Calculated properties

We ran r2SCAN meta-GGA on interstitial Li at the Si core of the basal 90° Shockley partial in SiC [P63mc] (4H polytype, Burgers vector 1/3⟨1-100⟩, line along ⟨11-20⟩, glide plane (0001), core structure: glide set, with the single-period reconstruction, one defect per 12.3 Å of line) (remark: this method missed its lab check in Si; the clean core has a lower form, which was corrected for) and found that its binding energy to the dislocation in charge state +1 (positive = attractive) is 0.36 eV.

We ran r2SCAN+rVV10 on the band of the torsion of NH2 bonded to Al (mixed with the wag of NH2 bonded to Al; one mode per cell) at the reacting site after the step N-H* + N-Hf(NH2)3* → (N)2Hf(NH2)2* + NH3 (earlier: HfCl4 binds at N-H and loses Cl as HCl, then NH3 replaces the grafted group's Cl with NH2, releasing HCl (three times)) on AlN(10-10) passivated with one NH₂ group on every outermost Al and one H atom on every outermost N (0.9 nm² cell) (remark: not checked against measurements; the product may have lower forms; less sure, as it couples to atoms that were held) and found that its infrared intensity per cell for polarization perpendicular to the surface is 7.9 km/mol.

We ran RPBE//r2SCAN+rVV10 on the reaction SiH2(NHtBu)2 → SiH2(NHtBu)* + NHtBu* (dissociative adsorption) on bare Si(100), with buckled dimers (p(2×2)) (1.18 nm² cell) (remark: not checked against measurements) and found that its adsorption energy prior to reaction (negative values indicate binding) is 0.40 eV, its product energy relative to the isolated reactants is -0.97 eV and its reaction energy referenced to the separated reactants, for the most favourable site found is -1.01 eV.

When Mn interstitial migration in α-Al₂O₃ (path: the lowest for long-range travel within one plane, charge +1) is calculated with DFT (PBEsol) (remark: a change of spin could lower the barrier; a rival form or path lies close; the supercell may bias an open shell's anisotropy; not checked against measurements), the strain derivative of the migration barrier for biaxial strain in the (001) plane (tensile positive) is -171 meV/%, the lower limit over orientations of the slope of hopping barrier versus tensile strain, uniaxial loading along [100] is -138 meV/% and the highest change in migration barrier per unit tensile strain over all orientations, uniaxial stress along [100] is -10 meV/%.

When thermal ALD of MoSi2 on Si-terminated hexagonal MoSi2(10-11) from MoI4, then Si2H6 (doses: 10 Pa for 2 s then 100 Pa for 10 s, with 5 s purges) is calculated with a mean-field microkinetic model on optB88-vdW//rev-vdW-DF2 (worse than guessing on published processes) (remark: this model missed its lab check; growth from the precursor alone may be false; saturation is unsure, as dense layers rebuild the surface; a dose's limit may be the assumed depth at some temperatures), the highest temperature of the ALD window, scanned from 50 to 400 °C is 175 °C.

We ran r2SCAN meta-GGA on Ta on La's site in rhombohedral LaAlO3 [R-3c] and found that its distance between Ta and its nearest neighbor O in the -1 charge state is 2.11 Å and its Ta dopant offset from the lattice site at q = -1 is 0.89 Å.

We ran r2SCAN molecular dynamics on the recoil ejection of OSiF3 from the surface of α-cristobalite SiO2(101) with 4.9 F per nm², then modified (O replaced by 2 F: 3.7 per nm²) (kick along the outward normal to the group OSiF3 as a whole, which has 1 O-Si bond to the surface and whose O lies 2.54 Å below the highest atom, 1.63 nm² cell at 0 K, one trajectory after a recoil of 13.1 eV) and found that its outward z-displacement of OSiF₃ at time 11.96 fs is 0.580 Å, its outward z-displacement of OSiF₃ at time 22.94 fs is 1.05 Å, its outward z-displacement of OSiF₃ at time 37.41 fs is 1.57 Å, its outward z-displacement of OSiF₃ at time 53.76 fs is 2.02 Å, its outward z-displacement of OSiF₃ at time 80.18 fs is 2.54 Å and its outward z-displacement of OSiF₃ at time 106.7 fs is 3.01 Å.

We ran HISS on a near-interfacial V_Si center in a Si₂N₂O-on-Si(001) stack (9.0 Å into the Si from interface 2, at a site bonded to 4 Si) (remark: one site in one model; the defect moves or rebonds away from this site; the same calculation in HSE06 missed its lab check) and found that its Fermi energy relative to the Si VBM at which charge states -1 and -2 are equally stable is 1.29 eV.

We ran r2SCAN meta-GGA on an O atom (bonded to 3 Ga; 3.86 Å from the defect) at an O vacancy (charge +2; the missing O was bonded to 1 In and 2 Ga; nearest metals Ga at 2.4 Å, In at 2.5 Å, Ga at 2.5 Å, In at 3.1 Å and Ga at 3.6 Å) in amorphous In-Ga oxide (In:Ga = 1:2) (remark: such values missed their lab check; a learned potential made the glass; includes a lasting rearrangement of the glass) and found that its ¹⁷O QCC (C_Q) is 5.76 MHz and its electric-field-gradient (EFG) asymmetry η is 0.28.

When a free-standing (001) film of 8 cation layers cut from polar orthorhombic (Pca21) Hf0.5Zr0.5O2 (polar axis c, Hf and Zr in alternate planes, with 1 × (OH⁻ added on the positive face and H⁺ added on the negative face) per 26 Å² cell) is calculated with one-shot HSE06 on r2SCAN+rVV10 orbitals and geometries (remark: not checked against measurements; rough, as the bare film leaves this phase), the energy of reaction of the pristine film with H₂O, per charge pair formed on its faces (negative if exothermic) is -0.179 eV.

We ran optB88-vdW//rev-vdW-DF2 on AlH(CH₃)₂ on Al/Ir-terminated IrAl(110) with 2.9 preadsorbed CH₂CHCH₂ per nm² (1.02 nm² cell) (remark: the same calculation in rev-vdW-DF2 missed its lab check on clean surfaces) and found that its E_ads (negative if bound) is -2.81 eV.

We ran r2SCAN meta-GGA on an O dangling bond (backed by one Si) with added F near the interface of SiO2 on Si0.75Ge0.25(001) strained to Si (5.4 Å into the amorphous SiO2 from interface 1) (remark: one site in one model; the site was built around H, so may be tight; a lower structure may be missing; the passivant doesn't stay bonded at the defect; the defect moves or rebonds away from this site; not checked against measurements) and found that its passivation reaction energy relative to F₂ molecules, with the Fermi level at Si₀.₇₅Ge₀.₂₅ midgap (negative if exothermic) is -1.76 eV and its passivation ΔE (exothermic negative) for reaction with HF giving off 1/2 H₂, Fermi level at gap center of Si₀.₇₅Ge₀.₂₅ is 1.06 eV.

When MoF₆ adsorbed on the Mo(321) surface precovered with 16.2 × 10^14 B atoms/cm² (1.11 nm² cell) is calculated with r2SCAN+rVV10//rev-vdW-DF2 (remark: the same calculation in rev-vdW-DF2 missed its lab check on clean surfaces; the search may have missed a lower arrangement of the layer), the E_ads (negative if bound) is -2.58 eV.

We ran ωB97X-D3(BJ) on the exchange reaction BH₂Br(g) + SiH₄(g) → BH₃(g) + SiH₃Br(g) and found that its B–Br bond distance (reacting bond, first reactant) is 1.89 Å, its first-reactant Mayer bond order for the B–Br bond that undergoes reaction is 1.34, its q_Hirshfeld(B) in the first reactant is 0.15 e, its second reactant's reacting Si–H bond length is 1.48 Å, its Mayer bond order of the reacting Si-H bond in the second reactant is 0.96 and its q_Hirshfeld(Si) in reactant 2 is 0.29 e.

We ran HSE06 on r2SCAN geometries on cubic SrTiO₃ (Pm-3m) doped with Y on 12.5% of the Sr sites (2.1×10²¹ cm⁻³) (periodic array of neutral dopants, at the undoped r2SCAN lattice, no spin-orbit coupling) (remark: not checked against measurements; forms that distort the whole host were lower) and found that its E_F − E_C is 0.267 eV.

When the aqueous cleavage of the Si-O bond of Si(OH)₂-O in the ring Si(OH)₂O(SiH₂O)₄ (a cluster model of SiO₂) by H₃PO₄ with H₃O⁺ (3 further explicit waters, etchant at 1 mol/L, its parts already together, associative path) is calculated with LC-ωPBE-D3(BJ)/SMD//B3LYP-D4 (remark: this method missed its lab check; in ωB97M-V/SMD it lies below a neighboring minimum, so is no barrier from that side; the vibrations don't confirm a saddle), the free energy of the third transition state (Si-O bond breaking) with respect to the isolated reactants at 25 °C is 59.6 kJ mol⁻¹.

When a Zn atom occupying a Ga lattice site (Zn_Ga) in ordered Ga₀.₂₅Al₀.₇₅P [P-43m, #215] (an ordered alloy, in the growth that favours it most, with chemical potentials relative to the elements of -0.2 eV for Zn and -0.65 eV for Ga) is calculated with r2SCAN with HSE06 band edges (remark: not checked against measurements), the formation energy E_f of the defect with charge -1 for a Fermi level at the top of the valence band is 1.35 eV and the defect formation enthalpy with the Fermi energy at midgap is 0.20 eV.

We ran TASK on r2SCAN geometries on InAs (F-43m) with Y on 3.12% of the In sites (5.6×10²⁰ cm⁻³) (periodic array of neutral dopants, at the undoped r2SCAN+rVV10 lattice, no spin-orbit coupling) (remark: not checked against measurements) and found that its theoretical undoped band-gap energy E_g0 is 0.654 eV and its theoretical gap between occupied and unoccupied bands of the doped supercell at the sampled k-points is 0.812 eV.

When an O atom (bonded to 2 In and 1 Ga at 1.83 to 2.15 Å) in a-InGaZnO (In:Ga:Zn = 2:1:3) (defect-free, quenched sample 5) is calculated with LAK on r2SCAN geometries (remark: such values missed their lab check; a learned potential made the glass), the ¹⁷O QCC (C_Q) is 3.06 MHz.

We ran PBEsol on rescaled r2SCAN geometries on a suspended (100)-oriented film, 0.23 nm in thickness, of HfN [Fm-3m, #225] (1 atomic layer, 300 K, current along [011]) (remark: not checked against measurements; functionals differ widely on its moments) and found that its conductance per unit width in the ballistic limit is 4.27 G₀/nm, its G_ballistic/A is 1.47 ×10¹⁵ S/m², its ballistic G/A as a fraction of the bulk value is 1.26 and its relative conductivity σ/σ_bulk (constant-τ approximation, same τ for both) is 0.672.

We ran r2SCAN meta-GGA on an O atom (bonded to 3 In; to 4 In without the defect; 2.71 Å from the defect) at an O vacancy (charge +2; the missing O was bonded to 4 In; nearest metals In at 2.3 Å, In at 2.5 Å, In at 2.7 Å, In at 2.8 Å and Zn at 3.1 Å) in amorphous indium zinc oxide with an atomic In:Zn ratio of 1:1 (remark: not checked against measurements; a learned potential made the glass; includes a lasting rearrangement of the glass; without the cell's charged background, about 0.2 eV higher per unit of positive charge; with the core hole its sign may differ) and found that its initial-state contribution to the O 1s binding energy shift from the average over O atoms in the defect-free film is 0.60 eV and its initial-state O 1s core-level binding energy shift relative to the same atom in the defect-free structure is 0.47 eV.

When P-doped In₂O₃ (Ia-3, 6.25% of In sites substituted, 1.9×10²¹ cm⁻³) (periodic array of neutral dopants, site beside 6 O, at the undoped r2SCAN lattice, site symmetry 2, no spin-orbit coupling) is calculated with r2SCAN meta-GGA (remark: not checked against measurements; the host is distorted throughout the cell), the shift caused by doping in the lowest of the levels split from the top of the valence band is -0.392 eV, the spectral weight (SW) of the lowest of the levels split from the top of the valence band is 21 %, the dopant-induced energy shift of the second-lowest-lying state split from the valence-band edge is -0.220 eV, the share of the valence-band-edge spectral weight in the second-lowest split level is 18 %, the ΔE_VB of the third-lowest split valence band edge level on doping is -0.044 eV and the weight of the third-lowest level split from the VBM is 17 %.

When a Be atom occupying a Ga lattice site complexed with a vacancy on the Ga sublattice (Be_Ga–V_Ga) in zinc-blende GaAs [F-43m, #216] (net spin 0 μB at charge 0 and 1 μB at charge -1, in a metastable form at charge -1) is calculated with HISS (remark: the same atoms are lower as another defect; the spin is unsure; may be a broken-symmetry spin state; other motions may carry the capture; such barriers missed their lab check, and real ones can be far lower), the electron capture barrier from Marcus theory (initial charge state 0) is 0.77 eV.

We ran r2SCAN meta-GGA on a vacancy on the W sublattice complexed with the H interstitial (V_W–Hᵢ) in tungstenite (WS₂) [P6₃/mmc, #194] (2H polytype, at the measured lattice, charge -1, Cs symmetry, local vibrational mode: the 2nd highest of 3, a bend or wag of H across its bond to S) (remark: the ground state's spin is unsure) and found that its change in harmonic wavenumber upon deuteration at the defect's H site is -197.1 1/cm, its harmonic H/D frequency ratio with the defect's H replaced by D is 1.384 and its isotopic shift of the harmonic frequency on replacing ³²S with ³⁴S at one site 1.35 Å from the H atom of the defect is -0.7 1/cm.